tetragonal Ru3WTa4 in #123 by PET-MAD-S 1.6 (machine-learned potential) => incompressibility 200 GPa
tetragonal Zn4S2TeSe in #82, (1+1) SL by PET-OMat-S (machine-learned potential) => incompressibility 57 GPa
cubic Cr4TiHf in #216, (1+1) SL by HISS => incompressibility 233 GPa
tetragonal Cd6YLa in #123, (1+1) SL by PBEsol => incompressibility 65 GPa
hexagonal BiSeI (bismuth selenoiodide) in #186 by r2SCAN+D3(BJ) => incompressibility 21 GPa
AgCuAuInBi2 in Pmm2, 1 + 1 superlattice by PET-OMat-S (machine-learned potential) => incompressibility 60 GPa
trigonal GaAlRh2 in #164, (3+3) SL by PET-MAD-S 1.6 (machine-learned potential) => incompressibility 181 GPa
orthorhombic Mg4ZnSiAl4 in #51, (2+2) SL by HSE06 => incompressibility 59 GPa